Calculated properties

When cubic perovskite SrVO$_{3}$ is calculated with DFT-PBEsol, the frontier d-band width W is 2.54 eV, the largest transfer integral within the frontier d-band manifold is 0.266 eV, the variation in orbital energy among the frontier d orbitals is 0.00 eV, the on-site Coulomb repulsion U in the frontier d bands from constrained RPA is 3.3 eV, the J$_{H}$ (cRPA, frontier d bands) is 0.41 eV and the cRPA U/W ratio of the frontier d bands is 1.29.

When cubic RbPdF$_{3}$ [#221] is calculated with DFT-PBEsol, the frontier d-band width W is 3.48 eV, the largest transfer integral within the frontier d-band manifold is 0.471 eV, the variation in orbital energy among the frontier d orbitals is 1.29 eV, the on-site Coulomb repulsion U in the frontier d bands from constrained RPA is 6.0 eV, the J$_{H}$ (cRPA, frontier d bands) is 0.40 eV and the cRPA U/W ratio of the frontier d bands is 1.73.